crystal	space group	case	theory	remark	energy of formation [eV/atom]
magnesium germanium nitride (MgGeN$_2$)	P3m1, #156	-	PET-OMat-S+D3(BJ) (machine-learned potential)	-	-0.54
CsCl-type TaRu	-	-	MACE-MPA-0 (machine-learned potential)	-	-0.28
InGaSbAs	Cm, #8	-	PBE	doubtful: it includes the strain energy of another functional's geometry	-0.17
Co$_2$AuIn$_2$	P3m1, #156	-	r2SCAN	doubtful: it includes the strain energy of another functional's geometry	0.11
Y2AuO4	I4/mmm	-	MACE-MPA-0 (machine-learned potential)	-	-2.51
ZrMoC	P31m, #157	-	PET-MAD-S 1.6 (machine-learned potential)	-	-0.49
SnMo$_3$S$_8$	Imm2, #44	-	SevenNet-0 (machine-learned potential)	doubtful: it includes the strain energy of another functional's geometry	-0.61
Ti4S3SeTe4	P3m1	-	PBE	doubtful: it includes the strain energy of another functional's geometry	-1.07
ordered Ga$_{0.5}$Al$_{0.5}$N	P3m1, #156	P3m1 atomic arrangement with 33% mixed pairs	PBEsol	-	-1.07
Pb4HgSnTe6	P-3m1	-	PBE	-	-0.31
BaSrZr$_2$O$_6$	Fm$\bar{3}$m, #225	-	PBE	-	-3.29
Ru$_3$O$_4$	Fd$\bar{3}$m, #227	-	PBEsol	doubtful: it includes the strain energy of another functional's geometry	-0.42
Zr$_4$Al$_2$CO	P312, #149	-	optB88-vdW	doubtful: it includes the strain energy of another functional's geometry	-1.22
zirconium dodecaboride (ZrB$_{12}$)	Fm$\bar{3}$m, #225	-	PBEsol	-	-0.23
Cs$_4$TlF$_5$	C2/m, #12	-	rev-vdW-DF2	doubtful: it includes the strain energy of another functional's geometry	-2.58
ordered In$_{0.75}$Ga$_{0.25}$P	P$\bar{4}$3m, #215	-	r2SCAN+rVV10	doubtful: it includes the strain energy of another functional's geometry	-0.36
Pb2GeSi	R3m	-	MACE-MPA-0 (machine-learned potential)	-	0.21
CoWO₃F	P2₁/c, No. 14	-	PBE+U	-	-2.00
Li$_3$VS$_4$	P$\bar{4}$3m, #215	-	PBEsol	-	-1.10
PbSiSb$_2$	R3m, #160	-	LDA	-	0.29
WVSi$_4$	I4$_1$/amd, #141	-	MACE-MPA-0 (machine-learned potential)	-	-0.40
SnGeSiO$_6$	Cc, #9	-	SevenNet-0 (machine-learned potential)	-	-2.00
Ti$_3$SiS$_8$	C2/m, #12	-	SevenNet-0 (machine-learned potential)	-	-0.96
GeSSe	P3m1, #156	-	optB88-vdW	-	-0.20